## NaMo<sub>6</sub>Cl<sub>13</sub> (space group P-1, no. 2), (01-1) surface, top layer Na (out of NaCl), then Cl (out of NaCl) and Cl, from the bulk band edges
r2SCAN+U+rVV10 results
E<sub>vac</sub> − E<sub>CBM</sub>: 3.68 eV

## Ba<sub>2</sub>LaInSe<sub>4</sub> (space group P2/m, no. 10), (111) surface, top layer Se, then Ba<sub>2</sub>LaInSe<sub>2</sub>, from the bulk band edges
HSE06 results
E<sub>vac</sub> − E<sub>CBM</sub>: 2.90 eV

## tetrapotassium cadmium hexachloride (space group R-3c, no. 167), (01-12) surface, top layer half a layer of K, then Cl, from the bulk band edges
HSE06 results
E<sub>vac</sub> − E<sub>CBM</sub>: 0.64 eV

## In<sub>4</sub>AsP<sub>3</sub> (space group Amm2, no. 38), (001) surface, top layer half a layer of In, then AsP, from the bulk band edges
HSE06 results
E<sub>vac</sub> − E<sub>CBM</sub>: 3.86 eV

## AgMgNiF<sub>6</sub> (space group C2/c, no. 15), (010) surface, top layer Mg, then 2 F and NiF<sub>2</sub>, from the bulk band edges
HSE06 results
E<sub>vac</sub> − E<sub>CBM</sub>: 5.74 eV

## Ag<sub>2</sub>GeSeS<sub>2</sub> (space group Cmc2<sub>1</sub>, no. 36), (010) surface, top layer Ag<sub>2</sub>Se, then Ge, from the bulk band edges
r2SCAN results
E<sub>vac</sub> − E<sub>CBM</sub>: 4.91 eV

## V2Te2O7F2 (space group P-1), (010) surface, ending in O over F, from the bulk band edges
r2SCAN+U+rVV10 results
E<sub>vac</sub> − E<sub>CBM</sub>: 4.50 eV

## Al<sub>2</sub>(CN<sub>2</sub>)<sub>3</sub> (space group R-3c, no. 167), (11-20) surface, top layer CN<sub>4</sub>, then 2 C, from the bulk band edges
HSE06 results
E<sub>vac</sub> − E<sub>CBM</sub>: 4.05 eV

## Cu<sub>2</sub>Al<sub>2</sub>Se<sub>3</sub>S (space group C2, no. 5), (20-1) surface, top layer Se, then Al, from the bulk band edges
r2SCAN results
E<sub>vac</sub> − E<sub>CBM</sub>: 3.71 eV

## CuGaSeS (space group Cc, no. 9), (11-1) surface, top layer Cu, then S, from the bulk band edges
HSE06 results
E<sub>vac</sub> − E<sub>CBM</sub>: 4.07 eV

## CaCrF<sub>5</sub> (space group C2/c, no. 15), (001) surface, top layer half a layer of CaF, then F, from the bulk band edges
r2SCAN+U results
E<sub>vac</sub> − E<sub>CBM</sub>: 3.74 eV

## Cs<sub>3</sub>MgH<sub>5</sub> (space group I4/mcm, no. 140), (101) surface, top layer half a layer of H, then H and Cs, from the bulk band edges
r2SCAN results
E<sub>vac</sub> − E<sub>CBM</sub>: 0.94 eV